According to DFT (PBEsol), La substituting for Sr (4-fold site) in Sr5Si2Se (P4/mmm) (5% La) has a lattice parameter along the a axis of 4.645 Å, a c-axis lattice parameter of 11.95 Å, a doped-site bond distance d_avg, averaged over the 4 nearest neighbours of 3.149 Å and a change in average atomic volume of -1.006 %.